Cu1 Hf1 Zn4 (space group P6/mmm, hexagonal), at the lattice parameters of HfPdZn₄ by HSE06 hybrid DFT → density of states within about 0.2 eV of the Fermi energy 0.343 states/eV per atom
Ag2 Al3 (space group I4/mmm, tetragonal), at the lattice parameters of Ru₂Al₃ by optB88-vdW → density of states within about 0.2 eV of the Fermi energy 0.403 states/eV per atom
Co2 Ir1 V3 (space group C2/m, monoclinic) by DFT (PBEsol) → density of states within about 0.2 eV of the Fermi energy 1.134 states/eV per atom
Sn3Si6C (space group Imm2), at 2 GPa by DFT-LDA → density of states within about 0.2 eV of the Fermi energy 0.130 states/eV per atom